compound & case & theory & remark & result \\
\hline
vitreous SiO2 & reaction Si-O + H2O → Si-OH + H-O of one molecule with one Si-O bond, at one 1.65 Å bond picked for a low product, with the attacked Si bonded to 4 O, and the leaving O to 2 Si at an angle of 157° to the bond, with the molecule beside it, before it reacts & r²SCAN+rVV10 & a learned potential made the glass & Si–O distance for the scissile bond (attacked to departing atom) 1.72 Å; distance between the attacked Si and the O of the molecule 1.93 Å; distance between the O of the molecule and the transferred H 0.98 Å; distance of the transferred hydrogen atom from the leaving oxygen atom 2.34 Å \\
Si27C18O45H54 model of porous organosilicate glass (SiCOH) with two methyls for every three silicon atoms & reaction Si-O + H2 → Si-H + H-O of one molecule with one Si-O bond, with the unreacted molecule next to a single site chosen for low TS energy (bond length 1.62 Å, attacked Si bound to 3 O and 1 C, leaving O bound to 2 Si at 136° to the bond) & r²SCAN+rVV10 & the glass is a bond-switching model & Si–O distance for the scissile bond (attacked to departing atom) 1.63 Å; interatomic distance from the attacked Si center to the attacking H of the reacting molecule 7.43 Å; interatomic distance between the reacting molecule's attacking H and the migrating H 0.75 Å; distance of the transferred hydrogen atom from the leaving oxygen atom 6.10 Å \\
vitreous Zn2SiO4 & reaction Si-O + H2O → Si-OH + H-O of one molecule with one Si-O bond, at one 1.62 Å bond picked as typical, with the attacked Si bonded to 4 O, and the leaving O to 1 Si and 2 Zn at angles of 120° and 141° to the bond, at the transition state & r²SCAN+rVV10 & a learned potential made the glass; other bonds change too; the highest of 2 saddles; the attacked bond doesn't fully break & Si–O distance for the scissile bond (attacked to departing atom) 1.66 Å; distance between the attacked Si and the O of the molecule 2.86 Å; distance between the O of the molecule and the transferred H 1.39 Å; distance of the transferred hydrogen atom from the leaving oxygen atom 1.10 Å \\
amorphous SiO2 with one OH group to six Si (modelled as Si36O75H6) & reaction Si-O + HCl → Si-Cl + H-O of one molecule with one Si-O bond, at one 1.64 Å bond picked for a low transition state, with the attacked Si bonded to 4 O, and the leaving O to 2 Si at an angle of 125° to the bond, with the molecule beside it, before it reacts & r²SCAN+rVV10 & the glass is a bond-switching model & Si–O distance for the scissile bond (attacked to departing atom) 1.64 Å; distance between the attacked Si and the Cl of the molecule 3.57 Å; distance between the Cl of the molecule and the transferred H 1.29 Å; distance of the transferred hydrogen atom from the leaving oxygen atom 4.00 Å \\
amorphous MgSiO3 & reaction Si-O + H2O → Si-OH + H-O of one molecule with one Si-O bond, at one 1.62 Å bond picked as typical, with the attacked Si bonded to 4 O, and the leaving O to 2 Si at an angle of 122° to the bond, at the transition state & r²SCAN+rVV10 & a learned potential made the glass; other bonds change too; the highest of 2 saddles; the attacked bond doesn't fully break & Si–O distance for the scissile bond (attacked to departing atom) 1.75 Å; distance between the attacked Si and the O of the molecule 2.33 Å; distance between the O of the molecule and the transferred H 2.52 Å; distance of the transferred hydrogen atom from the leaving oxygen atom 1.02 Å \\
BPSG with an atomic ratio B:P:Si = 3:2:14 (modeled as Si28B6P4O75) & reaction Si-O + NH3 → Si-NH2 + H-O of one molecule with one Si-O bond, at one 1.65 Å bond picked for a low product, with the attacked Si bonded to 4 O, and the leaving O to 1 P and 1 Si at an angle of 137° to the bond, with the molecule beside it, before it reacts & r²SCAN+rVV10 & the glass is a bond-switching model & Si–O distance for the scissile bond (attacked to departing atom) 1.71 Å; distance between the attacked Si and the N of the molecule 1.98 Å; distance between the N of the molecule and the transferred H 1.03 Å; distance of the transferred hydrogen atom from the leaving oxygen atom 2.57 Å \\
amorphous Al2SiO5 & reaction Si-O + HF → Si-F + H-O of one molecule with one Si-O bond, at one 1.7 Å bond picked as typical, with the attacked Si bonded to 4 O, and the leaving O to 2 Si and 1 Al at angles of 92° and 139° to the bond, in the product & r²SCAN+rVV10 & a learned potential made the glass; other bonds change too & Si–O distance for the scissile bond (attacked to departing atom) 3.30 Å; distance between the attacked Si and the F of the molecule 1.85 Å; distance between the F of the molecule and the transferred H 1.49 Å; distance of the transferred hydrogen atom from the leaving oxygen atom 0.99 Å \\
organosilicate glass (SiCOH) with one methyl group to three Si (modelled as Si30C10O55H30) & reaction Si-O + HCl → Si-Cl + H-O of one molecule with one Si-O bond, at one 1.62 Å bond picked for a low transition state, with the attacked Si bonded to 4 O, and the leaving O to 2 Si at an angle of 122° to the bond, with the molecule beside it, before it reacts & r²SCAN+rVV10 & the glass is a bond-switching model & Si–O distance for the scissile bond (attacked to departing atom) 1.63 Å; distance between the attacked Si and the Cl of the molecule 4.35 Å; distance between the Cl of the molecule and the transferred H 1.29 Å; distance of the transferred hydrogen atom from the leaving oxygen atom 1.96 Å \\